Relaxed structures from a DFT study of these cases:
- a Ga vacancy with added H near the interface of Si3N4 on the polar faces of Al0.25Ga0.75N
- a Ga vacancy near the interface of Si3N4 on the polar faces of Al0.25Ga0.75N

They can include metastable forms and reference structures, such as a clean host or a free molecule. Learned potentials proposed many of the starting structures, and made any amorphous part.

A periodic cell (Al20Ga54H22N146Si50), relaxed in r2SCAN:
292
Lattice="11.4786 0 0 -0.4415 11.4701 0 -0.3003 -0.2072 23.7841" pbc="T T T"
H 7.255 10.33 0.01
N 10.195 1.201 0.467
N 0.04 6.63 0.534
N 9.172 4.407 0.675
N 6.987 1.98 0.774
N 3.83 2.715 0.833
N 0.748 3.521 0.833
N 6.086 5.025 0.765
N 2.123 8.898 0.825
N 10.559 9.681 0.804
N 4.301 11.081 0.774
N 1.635 0.418 0.934
N 3.097 5.802 0.943
N 8.298 7.368 0.907
N 5.236 8.04 0.895
N 7.462 10.425 0.993
Ga 8.736 2.497 1.243
Ga 10.134 7.859 1.322
Al 9.245 10.966 1.304
Ga 6.534 0.28 1.426
Ga 3.359 0.893 1.44
Al 0.4 1.68 1.35
Ga 5.688 3.186 1.401
Ga 10.947 4.87 1.397
Ga 7.834 5.57 1.442
Al 4.766 6.27 1.447
Ga 1.785 7.053 1.368
Al 0.835 10.185 1.401
Ga 2.574 4.089 1.459
Ga 6.98 8.633 1.526
Ga 3.898 9.331 1.49
N 8.787 2.512 3.247
N 9.224 10.935 3.218
N 0.358 1.752 3.259
N 10.962 4.84 3.304
N 10.1 7.839 3.276
N 0.859 10.076 3.306
N 6.523 0.206 3.367
N 3.487 0.952 3.38
N 5.66 3.316 3.355
N 2.574 4.056 3.401
N 7.821 5.54 3.359
N 4.819 6.325 3.364
N 1.738 7.109 3.354
N 6.938 8.611 3.43
N 3.893 9.32 3.411
Ga 1.679 0.441 3.925
Ga 10.097 1.236 3.936
Ga 6.997 2.009 3.938
Al 3.039 5.828 3.93
Ga 10.545 9.647 3.923
Ga 3.9 2.749 3.992
Ga 0.801 3.513 3.967
Ga 9.2 4.283 3.952
Al 6.084 5.053 3.973
Ga -0.033 6.605 3.978
Ga 8.323 7.341 3.959
Al 5.211 8.078 4.01
Al 2.133 8.856 3.991
Ga 7.452 10.429 3.962
Ga 4.34 11.141 4.037
N 2.998 5.84 5.849
N 1.689 0.46 5.881
N 10.101 1.225 5.88
N 6.99 1.952 5.906
N 3.894 2.745 5.931
N 0.775 3.541 5.919
N 9.253 4.297 5.9
N 6.103 5.037 5.856
N -0.02 6.55 5.914
N 8.316 7.354 5.881
N 5.183 8.126 5.887
N 2.161 8.845 5.883
N 10.534 9.645 5.867
N 7.416 10.446 5.903
N 4.365 11.125 5.987
Al 6.551 0.202 6.536
Ga 8.769 2.489 6.518
Ga 5.67 3.253 6.535
Ga 2.569 4.048 6.526
Al 10.984 4.806 6.522
Ga 7.873 5.558 6.495
Ga 4.773 6.317 6.518
Al 1.719 7.097 6.489
Ga 10.104 7.864 6.511
Ga 6.973 8.639 6.497
Al 3.881 9.361 6.528
Ga 3.444 0.956 6.571
Ga 0.385 1.731 6.56
Ga 0.821 10.139 6.582
Ga 9.216 10.902 6.552
N 6.526 0.207 8.443
N 11.005 4.776 8.421
N 7.811 5.529 8.43
N 1.732 7.094 8.381
N 10.044 7.701 8.373
N 6.936 8.617 8.445
N 3.932 9.318 8.419
N 9.11 11.005 8.437
N 3.437 1.016 8.534
N 0.425 1.704 8.537
N 8.766 2.505 8.462
N 5.635 3.277 8.495
N 2.617 4.009 8.489
N 4.826 6.309 8.479
N 1.006 10.241 8.469
Ga 9.209 4.319 9.022
Al 6.102 5.025 9.05
Ga -0.036 6.623 9.022
Ga 8.314 7.357 9.004
Al 5.223 8.082 9.03
Ga 10.107 1.205 9.117
Ga 6.989 1.988 9.086
Al 3.905 2.762 9.104
Ga 0.85 3.512 9.134
Ga 3.019 5.818 9.089
Ga 2.124 8.867 9.117
Ga 7.447 10.392 9.088
Ga 4.298 11.125 9.06
Al 1.719 0.445 9.177
H 10.653 9.984 10.404
N 6.134 5.008 10.947
N -0.011 6.658 10.95
N 8.349 7.394 10.92
N 5.218 8.086 10.921
N 3.911 2.776 11.01
N 9.2 4.324 10.951
N 2.968 5.848 11.045
N 4.263 11.05 11.01
N 1.703 0.466 11.122
N 10.075 1.303 11.067
N 7.045 1.982 11.066
N 0.823 3.503 11.141
N 2.183 8.814 11.098
N 7.439 10.414 11.058
N 10.576 9.806 11.417
Ga 10.972 4.88 11.519
Ga 6.467 0.166 11.581
Al 8.791 2.59 11.572
Ga 5.683 3.237 11.627
Ga 7.869 5.631 11.574
Ga 4.788 6.275 11.555
Ga 10.103 7.912 11.581
Ga 6.989 8.601 11.563
Al 3.936 9.266 11.602
Ga 3.496 0.981 11.705
Al 0.356 1.715 11.666
Al 1.673 7.082 11.678
Ga 2.607 4.065 11.777
Ga 9.096 11.071 11.82
Ga 1.003 10.142 11.931
H 0.226 1.526 13.245
H 3.808 1.157 13.3
N 6.097 -0.003 13.416
N 8.936 2.951 13.386
N 10.793 5.206 13.451
N 8.071 5.776 13.497
N 5.006 6.112 13.459
N 9.992 7.816 13.487
N 6.98 8.286 13.454
N 1.398 7.156 13.557
N 4.062 8.691 13.563
N 5.577 3.15 13.728
N 2.959 4.277 13.667
N 9.018 0.006 13.821
N 1.6 9.838 13.845
H 6.551 3.391 13.949
H -0.018 4.538 13.865
Si 9.146 4.571 13.93
Si 8.397 7.42 14.004
Si 5.492 7.623 14.046
H 4.266 9.628 13.951
Si -0.217 6.845 14.114
Si 4.57 4.657 14.218
H 0.442 2.659 14.294
Si 2.394 8.341 14.327
Si 5.578 1.336 14.42
H 9.318 10.982 14.372
Si 6.949 11.192 14.491
Si 8.823 1.735 14.572
N 0.548 3.395 15.007
N 7.241 1.391 15.14
Si 2.163 3.912 15.131
Si 0.899 10.607 15.127
N 1.521 0.811 15.38
N 10.67 10.65 15.538
N 9.198 4.327 15.601
N 3.358 2.751 15.715
N 8.466 7.865 15.713
N 4.647 0.466 15.767
N 10.086 1.843 15.773
N 5.689 7.657 15.76
N 6.583 10.181 15.792
N -0.384 6.798 15.87
Si 10.61 3.464 16.029
N 4.714 4.839 15.95
N 2.808 8.046 16.018
Si -0.109 0.814 16.137
Si 3.02 1.181 16.142
H 9.037 5.122 16.206
N 1.95 5.263 16.252
Si 7.036 8.593 16.296
Si 4.542 3.35 16.843
Si 9.804 7.59 16.75
Si 4.374 7.933 16.756
N 1.283 10.028 16.765
Si 5.264 10.871 16.779
H 6.417 2.063 16.918
Si 0.495 5.759 17.008
Si 3.445 5.401 17.058
Si -0.37 10.204 17.16
N 4.242 9.581 17.39
N 11.071 4.214 17.47
Si 2.507 9.167 17.461
N 5.695 2.365 17.579
H 6.811 6.047 17.69
N 2.592 1.357 17.79
N 10.297 8.92 17.798
N -0.149 0.323 17.864
N 9.398 6.438 17.943
N 6.852 0.125 18.033
N 4.058 6.705 17.958
N 7.082 8.77 18.01
N 3.492 4.007 18.054
H 2.015 0.628 18.182
N 0.605 6.751 18.445
H 8.745 2.142 18.5
Si 7.927 5.995 18.648
Si 7.37 10.363 18.737
Si 2.668 2.736 18.795
Si 10.059 3.889 18.909
Si 5.916 1.28 19.012
N 9.639 2.209 18.982
N 8.353 4.431 19.196
Si 10.566 6.515 19.228
N 2.108 8.849 19.195
Si 10.357 0.689 19.281
N 8.975 10.674 19.363
Si 10.107 9.298 19.501
Si 6.501 8.128 19.575
Si 4.274 6.282 19.681
N 4.977 -0.059 19.81
N 1.293 3.029 19.822
Si 1.604 7.269 19.799
N 10.929 4.98 19.934
N 3.807 2.307 19.981
N 5.423 4.906 20.018
N 2.564 5.86 20.13
N 7.497 6.864 20.102
N 4.893 7.927 20.13
N 6.397 2.482 20.229
N 9.9 7.773 20.174
N 6.637 9.758 20.174
Si 7.109 4.049 20.295
N 2.139 0.321 20.362
Si 1.716 10.066 20.437
Si 1.123 4.655 20.47
N -0.029 9.891 20.455
Si 4.892 3.374 20.613
Si 3.772 0.745 20.651
Si 4.78 9.741 20.66
Si 1.123 1.597 20.908
N 10.984 0.937 20.998
H -0.389 10.706 20.969
Si 8.693 7.375 21.324
N 0.705 7.37 21.417
H 0.165 8.235 21.377
N 3.136 9.881 21.531
Si 7.26 10.098 21.773
N 8.363 0.288 22.011
N 7.346 4.324 22.033
N 0.775 4.83 22.183
N 9.545 6.03 22.214
N 8.206 8.751 22.173
N 4.07 0.945 22.329
N 4.504 3.651 22.268
N 5.529 10.152 22.261
H 7.561 0.83 22.355
Si 9.803 1.259 22.376
N 1.665 2.296 22.394
N 10.107 3.039 22.373
H 5.47 6.141 22.393
Si -0.165 6.243 22.502
Si 8.956 4.405 22.688
Si 5.763 4.751 22.798
Si 4.048 10.831 22.812
Si 3.421 2.414 22.898
Si 0.367 3.351 22.896
H 1.901 8.67 23.588
H 10.203 9.449 23.564
H 7.94 7.314 23.68
H 4.96 7.89 23.658

A periodic cell (Al20Ga54H22N146Si50, net moment 2 μB), relaxed in r2SCAN:
292
Lattice="11.4786 0 0 -0.4415 11.4701 0 -0.3003 -0.2072 23.7841" pbc="T T T"
H 7.255 10.325 0.012
N 10.196 1.202 0.468
N 0.042 6.63 0.534
N 9.174 4.408 0.675
N 6.989 1.981 0.775
N 3.832 2.715 0.833
N 0.75 3.521 0.833
N 6.09 5.026 0.766
N 2.125 8.897 0.826
N 10.56 9.68 0.807
N 4.303 11.081 0.773
N 1.635 0.416 0.934
N 3.103 5.801 0.93
N 8.301 7.368 0.908
N 5.24 8.04 0.897
N 7.464 10.424 0.995
Ga 8.739 2.499 1.239
Al 0.404 1.678 1.346
Ga 10.138 7.856 1.32
Al 9.246 10.967 1.301
Ga 6.534 0.28 1.421
Ga 3.358 0.893 1.432
Ga 5.688 3.188 1.396
Ga 10.95 4.87 1.396
Ga 7.835 5.571 1.442
Al 4.762 6.267 1.444
Ga 1.794 7.046 1.362
Al 0.839 10.186 1.399
Ga 2.579 4.097 1.453
Ga 6.983 8.631 1.528
Ga 3.901 9.329 1.484
N 8.787 2.513 3.246
N 9.223 10.935 3.219
N 0.355 1.753 3.26
N 10.963 4.839 3.304
N 10.101 7.836 3.276
N 0.86 10.071 3.309
N 6.522 0.206 3.366
N 3.489 0.952 3.377
N 5.66 3.317 3.353
N 2.574 4.052 3.399
N 7.823 5.542 3.361
N 4.822 6.325 3.364
N 1.737 7.106 3.354
N 6.943 8.61 3.434
N 3.897 9.318 3.409
Ga 1.681 0.443 3.905
Ga 10.095 1.24 3.93
Ga 6.996 2.011 3.931
Ga 9.201 4.284 3.95
Al 3.041 5.825 3.92
Ga 10.544 9.641 3.911
Ga 3.901 2.75 3.985
Ga 0.802 3.514 3.962
Al 6.086 5.053 3.97
Ga -0.032 6.604 3.981
Ga 8.328 7.34 3.964
Al 5.214 8.075 4.006
Al 2.138 8.847 3.978
Ga 7.448 10.429 3.954
Ga 4.34 11.139 4.029
N 3 5.835 5.845
N 1.689 0.457 5.875
N 10.095 1.224 5.883
N 6.987 1.952 5.903
N 3.894 2.742 5.928
N 0.774 3.533 5.917
N 9.252 4.295 5.899
N 6.104 5.036 5.854
N -0.021 6.546 5.918
N 8.323 7.355 5.889
N 5.187 8.124 5.887
N 2.166 8.838 5.875
N 10.53 9.641 5.863
N 7.414 10.451 5.905
N 4.363 11.123 5.984
Al 6.543 0.207 6.528
Ga 8.763 2.495 6.513
Ga 5.668 3.255 6.532
Ga 2.568 4.045 6.519
Al 10.985 4.8 6.521
Ga 7.873 5.558 6.496
Ga 4.774 6.313 6.513
Al 1.719 7.087 6.483
Ga 10.11 7.856 6.543
Ga 6.976 8.636 6.497
Al 3.887 9.357 6.52
Ga 0.822 10.128 6.503
Ga 9.207 10.906 6.498
Ga 3.445 0.956 6.56
Ga 0.382 1.728 6.554
N 6.535 0.209 8.436
N 11.003 4.769 8.417
N 7.815 5.535 8.43
N 1.732 7.084 8.376
N 10.083 7.815 8.418
N 6.941 8.62 8.444
N 3.927 9.318 8.415
N 1.055 10.237 8.428
N 3.422 0.999 8.529
N 0.415 1.689 8.534
N 8.764 2.486 8.459
N 5.63 3.275 8.492
N 2.612 3.998 8.483
N 4.826 6.306 8.475
N 9.16 10.944 8.45
H 9.82 10.219 8.752
Ga 9.204 4.312 9.017
Al 6.107 5.026 9.046
Ga -0.06 6.626 9.002
Ga 8.344 7.363 8.989
Al 5.227 8.077 9.025
Ga 10.097 1.229 9.125
Ga 6.983 1.994 9.09
Al 3.901 2.756 9.101
Ga 0.841 3.514 9.13
Ga 3.018 5.806 9.086
Ga 2.155 8.822 9.128
Ga 7.407 10.391 9.094
Ga 4.306 11.126 9.063
Al 1.715 0.474 9.195
N 9.199 4.318 10.948
N 6.132 5.004 10.945
N -0.006 6.651 10.938
N 8.344 7.391 10.909
N 5.214 8.088 10.915
N 3.903 2.767 11.003
N 2.967 5.846 11.039
N 4.265 11.05 11.009
N 1.682 0.45 11.112
N 10.067 1.288 11.068
N 7.041 1.984 11.065
N 0.819 3.493 11.136
N 2.175 8.818 11.097
N 7.442 10.42 11.059
Ga 10.973 4.876 11.513
Ga 10.103 7.897 11.534
Ga 6.464 0.173 11.594
Al 8.786 2.589 11.578
Ga 5.672 3.235 11.629
Ga 7.868 5.629 11.569
Ga 4.787 6.274 11.555
Ga 6.988 8.6 11.556
Al 3.935 9.267 11.606
Ga 3.483 0.975 11.711
Al 0.349 1.709 11.669
Al 1.672 7.078 11.676
N 10.557 9.786 11.71
Ga 2.604 4.062 11.783
Ga 9.094 11.069 11.863
Ga 0.994 10.138 11.967
H 0.221 1.516 13.246
H 3.721 1.132 13.292
N 6.094 0.031 13.429
N 8.939 2.957 13.388
N 10.803 5.212 13.447
N 6.981 8.295 13.447
N 8.087 5.788 13.492
N 5.015 6.117 13.455
N 9.995 7.805 13.459
N 1.404 7.172 13.552
N 4.071 8.696 13.56
N 5.572 3.154 13.726
N 2.953 4.287 13.658
N 9.009 0.025 13.841
H 6.546 3.402 13.941
H -0.007 4.543 13.866
Si 9.156 4.579 13.93
N 1.632 9.853 13.861
Si 8.393 7.434 13.998
Si 5.496 7.625 14.044
H 4.273 9.633 13.951
Si -0.199 6.849 14.11
Si 4.556 4.667 14.213
H 0.445 2.658 14.294
Si 2.406 8.348 14.332
H 9.313 10.997 14.384
Si 5.591 1.363 14.453
Si 6.943 11.211 14.505
Si 8.826 1.751 14.587
N 0.553 3.397 15.003
Si 2.175 3.907 15.121
Si 0.91 10.615 15.134
N 7.245 1.412 15.162
N 1.524 0.819 15.387
N 10.678 10.653 15.538
N 9.207 4.332 15.598
N 3.373 2.747 15.709
N 8.473 7.882 15.703
N 4.654 0.472 15.778
N 10.093 1.849 15.778
N 5.696 7.664 15.757
N 6.583 10.19 15.795
N 4.709 4.847 15.946
N -0.381 6.806 15.862
Si 10.62 3.469 16.028
N 2.815 8.047 16.019
Si -0.103 0.817 16.142
Si 3.023 1.189 16.151
H 9.043 5.123 16.208
N 1.95 5.263 16.246
Si 7.04 8.602 16.295
Si 9.808 7.597 16.747
Si 4.54 3.356 16.843
Si 4.38 7.934 16.757
N 1.289 10.032 16.771
Si 5.264 10.874 16.788
H 6.424 2.078 16.928
Si 0.501 5.763 17.004
Si 3.443 5.405 17.055
Si -0.365 10.208 17.163
N 4.248 9.581 17.395
N 11.075 4.221 17.468
Si 2.514 9.168 17.465
N 5.697 2.377 17.586
H 6.812 6.052 17.687
N 2.593 1.363 17.796
N 10.299 8.924 17.797
N -0.147 0.326 17.866
N 9.399 6.443 17.936
N 6.855 0.13 18.036
N 4.061 6.707 17.957
N 7.088 8.775 18.009
N 3.491 4.015 18.055
H 2.035 0.626 18.2
N 0.607 6.756 18.441
H 8.744 2.147 18.508
Si 7.929 5.999 18.645
Si 7.373 10.368 18.738
Si 2.669 2.744 18.797
Si 10.062 3.893 18.908
Si 5.918 1.286 19.013
N 9.642 2.213 18.982
N 8.355 4.435 19.193
Si 10.568 6.519 19.222
N 2.111 8.851 19.198
Si 10.359 0.692 19.282
N 8.978 10.677 19.364
Si 10.109 9.302 19.502
Si 6.502 8.131 19.573
Si 4.276 6.283 19.68
N 4.978 -0.054 19.811
N 1.292 3.033 19.822
Si 1.605 7.272 19.799
N 10.929 4.986 19.931
N 3.807 2.313 19.985
N 5.425 4.91 20.02
N 2.564 5.864 20.131
N 7.499 6.867 20.099
N 4.895 7.929 20.128
N 6.4 2.485 20.233
N 9.901 7.775 20.171
N 6.639 9.76 20.174
Si 7.11 4.054 20.294
N 2.141 0.323 20.365
Si 1.719 10.068 20.439
Si 1.123 4.659 20.47
N -0.028 9.893 20.456
Si 4.894 3.378 20.615
Si 3.773 0.75 20.651
Si 4.782 9.743 20.659
Si 1.126 1.601 20.909
N 10.987 0.94 20.998
H -0.387 10.709 20.969
Si 8.695 7.377 21.322
N 0.705 7.372 21.417
H 0.165 8.237 21.377
N 3.139 9.882 21.532
Si 7.262 10.1 21.772
N 8.366 0.289 22.01
N 7.348 4.328 22.033
N 0.773 4.832 22.182
N 9.546 6.033 22.214
N 8.209 8.752 22.172
H 7.562 0.833 22.349
N 4.072 0.948 22.33
N 4.507 3.654 22.27
N 5.532 10.154 22.261
Si 9.805 1.261 22.374
N 1.668 2.301 22.393
N 10.108 3.041 22.374
H 5.473 6.146 22.395
Si -0.163 6.245 22.501
Si 8.957 4.408 22.687
Si 5.765 4.755 22.798
Si 4.05 10.833 22.81
Si 3.423 2.418 22.897
Si 0.37 3.353 22.895
H 1.903 8.67 23.589
H 10.205 9.45 23.567
H 7.942 7.314 23.681
H 4.966 7.887 23.66

A periodic cell (Al20Ga54H22N146Si50, charge +1, net moment 3 μB), relaxed in r2SCAN:
292
Lattice="11.4786 0 0 -0.4415 11.4701 0 -0.3003 -0.2072 23.7841" pbc="T T T"
H 7.252 10.322 0.011
N 10.195 1.202 0.466
N 0.04 6.63 0.533
N 9.173 4.408 0.675
N 6.987 1.981 0.771
N 3.83 2.716 0.832
N 0.748 3.522 0.833
N 6.088 5.026 0.765
N 2.125 8.898 0.824
N 10.559 9.68 0.805
N 4.301 11.083 0.772
N 1.635 0.419 0.939
N 8.298 7.368 0.907
N 5.238 8.041 0.894
N 3.095 5.8 0.961
N 7.461 10.424 0.994
Ga 8.736 2.498 1.24
Al 0.398 1.679 1.348
Ga 10.133 7.858 1.32
Al 9.244 10.966 1.3
Ga 6.534 0.281 1.422
Ga 3.36 0.893 1.435
Ga 5.689 3.187 1.399
Ga 10.946 4.87 1.398
Ga 7.836 5.57 1.444
Al 4.775 6.272 1.447
Ga 1.777 7.058 1.369
Al 0.835 10.184 1.398
Ga 2.569 4.079 1.46
Ga 6.983 8.632 1.529
Ga 3.901 9.332 1.485
N 8.785 2.512 3.246
N 9.222 10.934 3.218
N 0.355 1.752 3.26
N 10.961 4.838 3.305
N 10.1 7.835 3.275
N 0.86 10.071 3.307
N 6.521 0.205 3.366
N 3.487 0.951 3.378
N 5.659 3.316 3.354
N 2.574 4.053 3.401
N 7.821 5.54 3.361
N 4.818 6.323 3.363
N 1.738 7.103 3.353
N 6.941 8.608 3.434
N 3.896 9.317 3.408
Ga 1.679 0.442 3.908
Ga 10.093 1.238 3.93
Ga 6.995 2.009 3.932
Al 3.039 5.823 3.929
Ga 10.542 9.64 3.911
Ga 3.902 2.747 3.988
Ga 0.798 3.512 3.965
Ga 9.198 4.282 3.951
Al 6.085 5.051 3.971
Ga -0.036 6.602 3.982
Ga 8.326 7.339 3.965
Al 5.213 8.075 4.007
Al 2.138 8.849 3.979
Ga 7.447 10.428 3.954
Ga 4.34 11.138 4.03
N 2.998 5.832 5.849
N 1.688 0.454 5.877
N 10.094 1.222 5.883
N 6.986 1.95 5.904
N 3.892 2.74 5.931
N 0.774 3.531 5.919
N 9.251 4.293 5.9
N 6.102 5.034 5.856
N -0.021 6.544 5.919
N 8.323 7.353 5.89
N 5.186 8.12 5.888
N 2.165 8.835 5.876
N 10.53 9.639 5.862
N 7.413 10.448 5.905
N 4.362 11.12 5.985
Al 6.543 0.203 6.527
Ga 8.762 2.493 6.511
Ga 5.668 3.252 6.532
Ga 2.566 4.041 6.521
Al 10.984 4.798 6.521
Ga 7.872 5.556 6.495
Ga 4.773 6.311 6.515
Al 1.718 7.084 6.486
Ga 10.109 7.855 6.54
Ga 6.975 8.633 6.495
Al 3.886 9.354 6.52
Ga 0.82 10.125 6.504
Ga 9.206 10.904 6.495
Ga 3.444 0.952 6.559
Ga 0.381 1.725 6.553
N 6.534 0.204 8.437
N 11.002 4.765 8.418
N 7.814 5.531 8.431
N 1.732 7.078 8.38
N 10.081 7.806 8.415
N 6.94 8.615 8.444
N 3.926 9.314 8.416
N 1.052 10.231 8.43
N 9.161 10.94 8.449
N 3.421 0.994 8.531
N 0.415 1.685 8.535
N 8.764 2.482 8.459
N 5.629 3.271 8.496
N 2.612 3.993 8.488
N 4.823 6.301 8.479
H 9.823 10.217 8.75
Ga 9.202 4.308 9.013
Al 6.107 5.021 9.045
Ga -0.06 6.621 9.001
Ga 8.34 7.358 8.987
Al 5.226 8.073 9.024
Ga 10.097 1.225 9.123
Ga 6.984 1.988 9.085
Al 3.901 2.749 9.098
Ga 0.838 3.509 9.125
Ga 3.018 5.801 9.085
Ga 2.154 8.819 9.125
Ga 7.408 10.386 9.088
Ga 4.306 11.121 9.059
Al 1.714 0.469 9.193
N 9.198 4.313 10.947
N 6.132 5 10.948
N -0.007 6.646 10.939
N 8.342 7.387 10.908
N 5.213 8.081 10.916
N 3.905 2.759 11.008
N 4.266 11.043 11.009
N 1.683 0.445 11.115
N 10.068 1.285 11.068
N 7.041 1.978 11.065
N 0.82 3.49 11.141
N 2.967 5.835 11.05
N 2.175 8.81 11.098
N 7.444 10.413 11.055
Ga 10.969 4.872 11.51
Ga 10.101 7.892 11.531
Ga 6.467 0.164 11.585
Al 8.787 2.584 11.575
Ga 5.678 3.229 11.615
Ga 7.871 5.626 11.564
Ga 4.79 6.27 11.55
Ga 6.989 8.596 11.552
Al 3.933 9.261 11.602
Ga 3.485 0.961 11.709
Al 0.348 1.704 11.67
Al 1.669 7.073 11.674
N 10.557 9.779 11.703
Ga 2.606 4.047 11.757
Ga 9.095 11.064 11.854
Ga 0.993 10.131 11.959
H 3.728 1.129 13.291
H 0.225 1.531 13.251
N 6.107 0.02 13.423
N 8.932 2.954 13.388
N 10.79 5.211 13.445
N 6.976 8.292 13.445
N 8.074 5.785 13.493
N 5.002 6.113 13.461
N 9.992 7.803 13.458
N 1.409 7.148 13.558
N 4.067 8.69 13.561
N 5.582 3.146 13.742
N 2.979 4.263 13.682
N 9.021 0.018 13.836
H 6.563 3.387 13.935
H -0.023 4.541 13.861
Si 9.146 4.576 13.93
H 4.267 9.627 13.949
N 1.622 9.835 13.859
Si 8.39 7.432 13.998
Si 5.493 7.631 14.046
Si -0.208 6.844 14.11
Si 4.602 4.659 14.234
H 0.448 2.672 14.293
Si 2.404 8.339 14.335
Si 5.62 1.35 14.443
H 9.327 10.991 14.378
Si 6.958 11.197 14.499
Si 8.835 1.742 14.58
N 0.545 3.413 15.004
Si 0.908 10.609 15.131
N 7.258 1.399 15.161
Si 2.146 3.941 15.155
N 1.529 0.817 15.374
N 10.679 10.656 15.537
N 9.197 4.334 15.6
N 3.339 2.785 15.728
N 8.471 7.881 15.703
N 4.658 0.497 15.764
N 10.098 1.853 15.774
N 5.694 7.662 15.758
N 6.582 10.187 15.793
N -0.384 6.809 15.863
Si 10.609 3.475 16.033
N 4.728 4.85 15.958
N 2.815 8.045 16.022
Si -0.102 0.818 16.139
Si 3.027 1.189 16.129
H 9.031 5.128 16.206
N 1.953 5.287 16.256
Si 7.039 8.6 16.298
Si 9.805 7.601 16.748
Si 4.382 7.945 16.759
N 1.289 10.035 16.767
Si 5.27 10.883 16.784
H 6.434 2.081 16.93
Si 4.56 3.37 16.857
Si 0.491 5.776 17.012
Si 3.45 5.42 17.064
Si -0.364 10.211 17.163
N 4.244 9.595 17.383
N 11.077 4.227 17.469
Si 2.511 9.173 17.466
N 5.702 2.376 17.584
H 6.816 6.052 17.687
N 2.599 1.373 17.778
N 10.298 8.928 17.796
N -0.138 0.332 17.864
N 9.401 6.446 17.939
N 6.854 0.135 18.033
N 3.491 4.016 18.048
N 4.069 6.717 17.962
N 7.085 8.777 18.009
H 1.984 0.658 18.142
N 0.606 6.763 18.445
H 8.742 2.152 18.518
Si 7.93 6.001 18.647
Si 7.373 10.371 18.738
Si 2.671 2.742 18.799
Si 10.063 3.897 18.911
Si 5.918 1.285 19.021
N 9.647 2.218 18.976
N 8.358 4.438 19.195
Si 10.567 6.525 19.229
N 2.114 8.855 19.195
Si 10.362 0.696 19.281
N 8.98 10.683 19.358
Si 10.109 9.306 19.502
Si 6.505 8.136 19.578
Si 4.281 6.292 19.688
N 4.981 -0.055 19.809
N 1.299 3.036 19.821
Si 1.606 7.277 19.801
N 10.935 4.989 19.933
N 3.821 2.311 19.97
N 5.424 4.911 20.014
N 2.567 5.867 20.125
N 7.5 6.868 20.1
N 4.897 7.935 20.133
N 6.404 2.488 20.233
N 9.9 7.78 20.174
N 6.642 9.765 20.174
Si 7.115 4.056 20.296
N 2.143 0.331 20.351
Si 1.719 10.074 20.434
Si 1.128 4.663 20.472
N -0.025 9.897 20.452
Si 3.774 0.749 20.648
Si 4.898 3.379 20.616
Si 4.784 9.747 20.661
Si 1.126 1.601 20.908
N 10.988 0.942 20.996
H -0.386 10.71 20.969
Si 8.695 7.381 21.326
N 0.707 7.375 21.416
H 0.169 8.241 21.378
N 3.137 9.89 21.528
Si 7.262 10.105 21.774
N 8.365 0.294 22.008
N 7.347 4.331 22.033
N 0.78 4.835 22.185
N 9.548 6.034 22.212
N 8.207 8.756 22.174
N 4.072 0.951 22.326
N 4.503 3.658 22.268
N 5.531 10.158 22.261
H 7.562 0.836 22.351
Si 9.804 1.263 22.375
N 1.667 2.301 22.392
N 10.109 3.043 22.372
H 5.47 6.145 22.393
Si -0.164 6.247 22.501
Si 8.958 4.41 22.688
Si 5.766 4.755 22.799
Si 4.049 10.837 22.81
Si 3.422 2.418 22.897
Si 0.368 3.354 22.895
H 1.901 8.67 23.586
H 10.201 9.449 23.564
H 7.938 7.313 23.68
H 4.967 7.891 23.657
